First-principles data

* F18La5Lu in No. 1: DFT-PBEsol calculated minimum vertical gap between the valence and conduction bands 6.33 eV
* C3N6Sc2 in No. 12, gap: HSE06, wavelength: 589, thickness: 500: an independent-particle absorption spectrum (r2SCAN, shifted to HSE06's gap) (remark: on HSE06's gap) optical absorption coefficient α at 589 nm 0.00 per μm, photovoltaic efficiency limit for an absorber thickness of 500 nm 0.0 %, real part of the complex refractive index at 589 nm 2.13, optical anisotropy Δn (589 nm) 0.882, Abbe number (νd) 17.8